First-principles data

Q: What does GFN1-xTB (tight binding) give for GeSi3C4 in P3m1, trigonal (ε_biax = -0.75% in the (0001) plane)?
A: The strain energy is 1.930 meV/atom and the mean in-plane stress σ_∥ (positive = tensile) is -3.602 GPa.

Task: estimate the PET-OMat-S (machine-learned potential) result for MnPdCo2 in P4mm, tetragonal.
Answer: formation energy 0.02 eV/atom